{"compound": "anti-ThCr2Si2-type La2BiO2", "method": "anisotropic Eliashberg theory in PBEsol, with spin-orbit coupling", "Tc within anisotropic Migdal-Eliashberg theory (SOC included) [K]": 0.3}
{"compound": "cubic Ta2WOs", "space_group": "Fm-3m", "method": "anisotropic Eliashberg theory in PBEsol, with spin-orbit coupling", "Tc within anisotropic Migdal-Eliashberg theory (SOC included) [K]": 0.0}
{"compound": "cubic Sr3Ir4Ga4", "space_group": "I-43m", "method": "anisotropic Eliashberg theory in PBEsol, with spin-orbit coupling", "Tc within anisotropic Migdal-Eliashberg theory (SOC included) [K]": 1.0}
{"compound": "tetragonal Ta2Se", "space_group": "P4/nmm", "method": "anisotropic Eliashberg theory in PBEsol, with spin-orbit coupling", "Tc within anisotropic Migdal-Eliashberg theory (SOC included) [K]": 4.4}